First-principles data

DFT-r2SCAN predicts that Ta4W2Mo3 (#164) has a shear modulus of 92.0 GPa, a Young's modulus of 246 GPa, a Poisson ratio of 0.34, a density of 15.3 g/cm³, a hydrostatic bulk modulus of 251 GPa and a universal anisotropy index of 0.36.
r2SCAN+rVV10 gives Rb2TlVSe4 (I-42m) a hole mass (in the ab plane) of 3.6 m_e and a hole mass (along c) of 0.58 m_e.
DFT-r2SCAN gives TiTa3 (#225) a bulk modulus of 168 GPa.
DFT-r2SCAN predicts that ScZr2Se (Cmcm) has a theoretical band gap of 0.00 eV.
DFT-r2SCAN gives shandite-type Ni3Tl2S2 a band centre from the Fermi level (filled shells, S 3p) of -4.31 eV.
r2SCAN+rVV10 predicts that Se (Cc) has an elastic constant (C44) of 2.5 GPa, an elastic constant (C55) of 4.0 GPa, an elastic constant (C66) of 3.9 GPa, an elastic constant (C15) of 0.2 GPa, an elastic constant (C25) of 1.6 GPa and an elastic constant (C35) of -3.7 GPa.
DFT-r2SCAN gives AuRhSe4 (#12) a mean Bader charge (Au) of 0.05 e, a mean Bader charge (Rh) of 0.32 e and a mean Bader charge (Se) of -0.09 e.
r2SCAN+rVV10 predicts that K4Pa3NpSe8 (#166) has a mean Bader basin volume (K) of 21.0 Å³, a mean Bader basin volume (Pa) of 23.1 Å³, a mean Bader basin volume (Np) of 22.1 Å³ and a mean Bader basin volume (Se) of 36.6 Å³.